When Al₁₅Cu₄GaLa₅ (space group I4mm) is calculated with r²SCAN, the interband imaginary permittivity ε″ at 3 eV is 18 and the interband imaginary permittivity ε″ at 5 eV is 8.5.

We ran r²SCAN on Sc3CoB7 (space group Cmcm) and found that its interband imaginary permittivity ε″ at 3 eV is 16 and its interband imaginary permittivity ε″ at 5 eV is 8.4.

We ran r²SCAN on CuHfS₄Zr (space group Imma) and found that its interband imaginary permittivity ε″ at 0.5 eV is 6.0, its interband imaginary permittivity ε″ at 0.75 eV is 2.1, its interband imaginary permittivity ε″ at 1 eV is 1.6, its interband imaginary permittivity ε″ at 1.25 eV is 1.9, its interband imaginary permittivity ε″ at 1.5 eV is 0.64 and its interband imaginary permittivity ε″ at 2 eV is 9.9.

We ran r²SCAN on CGaMnTa (space group P6₃mc) and found that its interband imaginary permittivity ε″ at 0.5 eV is 54, its interband imaginary permittivity ε″ at 0.75 eV is 46, its interband imaginary permittivity ε″ at 1 eV is 28, its interband imaginary permittivity ε″ at 1.25 eV is 28, its interband imaginary permittivity ε″ at 1.5 eV is 23 and its interband imaginary permittivity ε″ at 2 eV is 21.

We ran r²SCAN on Ag₂CSc₂ (space group R3̄m) and found that its interband imaginary permittivity ε″ at 3 eV is 6.9 and its interband imaginary permittivity ε″ at 5 eV is 5.7.

When FeRhZr₂ (space group P4/mmm) is calculated with r²SCAN, the interband imaginary permittivity ε″ at 3 eV is 16 and the interband imaginary permittivity ε″ at 5 eV is 13.

We ran r²SCAN on CaNi4P3 (space group P4/mmm) and found that its interband imaginary permittivity ε″ at 0.5 eV is 43, its interband imaginary permittivity ε″ at 0.75 eV is 34, its interband imaginary permittivity ε″ at 1 eV is 21, its interband imaginary permittivity ε″ at 1.25 eV is 16, its interband imaginary permittivity ε″ at 1.5 eV is 14 and its interband imaginary permittivity ε″ at 2 eV is 9.3.

We ran r²SCAN on CaIn₄MgPd₂ (space group Amm2) and found that its interband imaginary permittivity ε″ at 3 eV is 13 and its interband imaginary permittivity ε″ at 5 eV is 4.3.

When dhcp elemental gadolinium is calculated with r²SCAN, the interband imaginary permittivity ε″ at 0.5 eV is 37, the interband imaginary permittivity ε″ at 0.75 eV is 34, the interband imaginary permittivity ε″ at 1 eV is 22, the interband imaginary permittivity ε″ at 1.25 eV is 25, the interband imaginary permittivity ε″ at 1.5 eV is 21 and the interband imaginary permittivity ε″ at 2 eV is 16.

We ran r²SCAN on AgAlGa₃ (space group P6₃mc) and found that its interband imaginary permittivity ε″ at 3 eV is 6.0 and its interband imaginary permittivity ε″ at 5 eV is 1.6.

When RhPd3B2 (space group Pm) is calculated with r²SCAN, the interband imaginary permittivity ε″ at 0.5 eV is 41, the interband imaginary permittivity ε″ at 0.75 eV is 23, the interband imaginary permittivity ε″ at 1 eV is 14, the interband imaginary permittivity ε″ at 1.25 eV is 16, the interband imaginary permittivity ε″ at 1.5 eV is 17 and the interband imaginary permittivity ε″ at 2 eV is 15.

We ran r²SCAN on Ca₂GaGe₄Pt₃ (space group P4̄m2) and found that its interband imaginary permittivity ε″ at 0.5 eV is 73, its interband imaginary permittivity ε″ at 0.75 eV is 41, its interband imaginary permittivity ε″ at 1 eV is 24, its interband imaginary permittivity ε″ at 1.25 eV is 15, its interband imaginary permittivity ε″ at 1.5 eV is 19 and its interband imaginary permittivity ε″ at 2 eV is 13.

When CuGa₂Li₄Zn (space group P4̄m2) is calculated with r²SCAN, the interband imaginary permittivity ε″ at 3 eV is 1.6 and the interband imaginary permittivity ε″ at 5 eV is 6.0.

We ran r²SCAN on Ag₂AsSbSe₄ (space group Imma) and found that its interband imaginary permittivity ε″ at 0.5 eV is 0.61, its interband imaginary permittivity ε″ at 0.75 eV is 0.61, its interband imaginary permittivity ε″ at 1 eV is 14, its interband imaginary permittivity ε″ at 1.25 eV is 19, its interband imaginary permittivity ε″ at 1.5 eV is 17 and its interband imaginary permittivity ε″ at 2 eV is 46.

When AuLa₃Pd₂ (space group R3̄c) is calculated with r²SCAN, the interband imaginary permittivity ε″ at 0.5 eV is 58, the interband imaginary permittivity ε″ at 0.75 eV is 39, the interband imaginary permittivity ε″ at 1 eV is 33, the interband imaginary permittivity ε″ at 1.25 eV is 32, the interband imaginary permittivity ε″ at 1.5 eV is 24 and the interband imaginary permittivity ε″ at 2 eV is 14.

When AgO₆PdPt₂ (space group Cmmm) is calculated with r²SCAN, the interband imaginary permittivity ε″ at 0.5 eV is 4.3, the interband imaginary permittivity ε″ at 0.75 eV is 5.4, the interband imaginary permittivity ε″ at 1 eV is 2.7, the interband imaginary permittivity ε″ at 1.25 eV is 2.4, the interband imaginary permittivity ε″ at 1.5 eV is 1.6 and the interband imaginary permittivity ε″ at 2 eV is 9.9.

We ran r²SCAN on NiRh₅Zn₆ (space group Immm) and found that its interband imaginary permittivity ε″ at 3 eV is 11 and its interband imaginary permittivity ε″ at 5 eV is 5.1.

We ran r²SCAN on CaCu₄Mg₈ (space group I4/mmm) and found that its interband imaginary permittivity ε″ at 0.5 eV is 131, its interband imaginary permittivity ε″ at 0.75 eV is 66, its interband imaginary permittivity ε″ at 1 eV is 41, its interband imaginary permittivity ε″ at 1.25 eV is 20, its interband imaginary permittivity ε″ at 1.5 eV is 14 and its interband imaginary permittivity ε″ at 2 eV is 9.5.

We ran r²SCAN on Pd₂SbSn (space group P6̄m2) and found that its interband imaginary permittivity ε″ at 0.5 eV is 58, its interband imaginary permittivity ε″ at 0.75 eV is 43, its interband imaginary permittivity ε″ at 1 eV is 28, its interband imaginary permittivity ε″ at 1.25 eV is 25, its interband imaginary permittivity ε″ at 1.5 eV is 22 and its interband imaginary permittivity ε″ at 2 eV is 16.

When Ag₄Dy₃Sn₄ (space group Immm) is calculated with r²SCAN, the interband imaginary permittivity ε″ at 0.5 eV is 36, the interband imaginary permittivity ε″ at 0.75 eV is 21, the interband imaginary permittivity ε″ at 1 eV is 15, the interband imaginary permittivity ε″ at 1.25 eV is 16, the interband imaginary permittivity ε″ at 1.5 eV is 22 and the interband imaginary permittivity ε″ at 2 eV is 19.

We ran r²SCAN on Cu2Au2Zn (space group C2/m) and found that its interband imaginary permittivity ε″ at 3 eV is 8.5 and its interband imaginary permittivity ε″ at 5 eV is 4.7.

When B₂CNi₂Th (space group I4/mmm) is calculated with r²SCAN, the interband imaginary permittivity ε″ at 3 eV is 9.4 and the interband imaginary permittivity ε″ at 5 eV is 6.5.

We ran r²SCAN on AgCa₂Ga₇ (space group P4mm) and found that its interband imaginary permittivity ε″ at 0.5 eV is 20, its interband imaginary permittivity ε″ at 0.75 eV is 25, its interband imaginary permittivity ε″ at 1 eV is 19, its interband imaginary permittivity ε″ at 1.25 eV is 20, its interband imaginary permittivity ε″ at 1.5 eV is 26 and its interband imaginary permittivity ε″ at 2 eV is 29.

When ZrTa3Nb4 (space group P4/mmm) is calculated with r²SCAN, the interband imaginary permittivity ε″ at 3 eV is 18 and the interband imaginary permittivity ε″ at 5 eV is 18.